{"compound": "*Pt(CH3) → *Pt + *CH3 on Pt(111)", "method": "harmonic transition-state theory on r2SCAN+rVV10//rev-vdW-DF2", "remark": "the same calculation in rev-vdW-DF2 missed its lab check on barriers; the barrier may be far too high, as the top wasn't joined to the reactant; no saddle, as the path falls straight to the products", "log10 of the rate constant of the forward reaction in s⁻¹ at 200 °C": 5.6, "log10 of the rate constant of the forward reaction in s⁻¹ at 300 °C": 6.8, "log10 of the rate constant of the forward reaction in s⁻¹ at 400 °C": 7.6, "log10 of the backward rate constant in site⁻¹ s⁻¹ at 300 °C and unit coverages": 8.9}
{"compound": "the reaction C2H2* → CHC* + H* on Si-terminated HfSi(210) (axes b < c < a)", "method": "harmonic transition-state theory on rev-vdW-DF2", "remark": "this method missed its lab check on barriers; the barrier may be too low, as DFT didn't follow the whole path", "log10 of the rate constant of the forward reaction in s⁻¹ at 200 °C": 1.8, "log10 of the rate constant of the forward reaction in s⁻¹ at 300 °C": 3.9, "log10 of the rate constant of the forward reaction in s⁻¹ at 400 °C": 5.4, "log10 of the backward rate constant in site⁻¹ s⁻¹ at 300 °C and unit coverages": 7.4, "log10 of the reactive sticking probability at 300 °C": 0.0}
{"compound": "C2H4* → CH2CH* + H* on Ir(100)", "method": "harmonic transition-state theory on r2SCAN+rVV10//rev-vdW-DF2", "remark": "the same calculation in rev-vdW-DF2 missed its lab check on barriers", "log10 of the rate constant of the forward reaction in s⁻¹ at 200 °C": 12.3, "log10 of the rate constant of the forward reaction in s⁻¹ at 300 °C": 12.3, "log10 of the rate constant of the forward reaction in s⁻¹ at 400 °C": 12.3, "log10 of the backward rate constant in site⁻¹ s⁻¹ at 300 °C and unit coverages": 5.9, "log10 of the reactive sticking probability at 300 °C": 0.0}
{"compound": "reaction MoCp2* → Mo(cyclo[CCHCHCHCH])(Cp)* + H* on Si-terminated Mo3Si(110)", "method": "harmonic transition-state theory on RPBE//rev-vdW-DF2", "remark": "an adsorbate's ring lies on the surface, and has nearly left its metal", "log10 of the rate constant of the forward reaction in s⁻¹ at 200 °C": 12.4, "log10 of the rate constant of the forward reaction in s⁻¹ at 300 °C": 12.6, "log10 of the rate constant of the forward reaction in s⁻¹ at 400 °C": 12.8}
{"compound": "ligand-release step Mo((CH3)3CN)2(N(CH3)2)2_ads → Mo((CH3)3CN)2(N(CH3)2)_ads + N(CH3)2_ads on O-precovered Mo(321) (7.8 O per nm²)", "system": "1.67 nm² of surface per periodic cell", "method": "harmonic transition-state theory on RPBE//rev-vdW-DF2", "remark": "the layer rearranges into a higher form than its reference, and a lower one may exist; it may split as it lands; may be too fast, as any rise to the separated fragments isn't counted; the reactant is unbound in this method, so this means little", "log10 of the rate constant of the forward reaction in s⁻¹ at 200 °C": 7.4, "log10 of the rate constant of the forward reaction in s⁻¹ at 300 °C": 8.4, "log10 of the rate constant of the forward reaction in s⁻¹ at 400 °C": 9.1}
{"compound": "loss of one O atom from adsorbed HCHO to the Rh(111) surface, leaving CH2* and O*, at a fluorine precoverage of 11.9 atoms per nm²", "system": "1.01 nm² of surface per periodic cell", "method": "harmonic transition-state theory on rev-vdW-DF2", "remark": "this method missed its lab check on clean surfaces' barriers; the barrier may be too high, as the path starts above the reactants' lowest state; the layer rearranges into a higher form than its reference, and a lower one may exist", "log10 of the rate constant of the forward reaction in s⁻¹ at 200 °C": -20.0, "log10 of the rate constant of the forward reaction in s⁻¹ at 300 °C": -14.4, "log10 of the rate constant of the forward reaction in s⁻¹ at 400 °C": -10.5, "log10 of the backward rate constant in site⁻¹ s⁻¹ at 300 °C and unit coverages": -4.9, "common logarithm of the reaction probability per surface collision from the gas phase at 300 °C, layer blocking not included": -21.1}
{"compound": "ethylcyclopentadienyl elimination step Al(CH3CH(CH2)CH3)(EtCp)* ⟶ Al(CH3CH(CH2)CH3)* + EtCp* on an IrAl(110) slab with mixed Al/Ir termination", "method": "harmonic transition-state theory on optB88-vdW//rev-vdW-DF2", "remark": "the same calculation in rev-vdW-DF2 missed its lab check on barriers; an adsorbate's ring lies on the surface, and has nearly left its metal", "log10 of the rate constant of the forward reaction in s⁻¹ at 200 °C": 11.2, "log10 of the rate constant of the forward reaction in s⁻¹ at 300 °C": 11.6, "log10 of the rate constant of the forward reaction in s⁻¹ at 400 °C": 11.9}
{"compound": "the reaction SiH3N(CH3)2* → SiH2N(CH3)2* + H* on Si-terminated CoSi2(111) precovered with 3.6 CO per nm²", "system": "1.12 nm² cell", "method": "harmonic transition-state theory on rev-vdW-DF2", "remark": "this method missed its lab check on clean surfaces' barriers; may be too fast, as any rise to the separated fragments isn't counted", "log10 of the rate constant of the forward reaction in s⁻¹ at 200 °C": 5.8, "log10 of the rate constant of the forward reaction in s⁻¹ at 300 °C": 6.9, "log10 of the rate constant of the forward reaction in s⁻¹ at 400 °C": 7.6}